DFT results

HSE06 gives HoBiO3 (holmium bismuth oxide) (space group R3c) (remark: 4f levels left out) a theoretical band-gap energy of 4.30 eV. r²SCAN predicts that ScY2O3Cl3 (space group C2/m) has a cell volume per atom of 18.9 Å³/atom.